Calculated properties

We ran DFT (PBEsol) on the point defect Cu_Mg in tetragonal MgAg3 [I4/mmm] (1 of 8 replaced) and found that its substitution energy is 1.10 eV.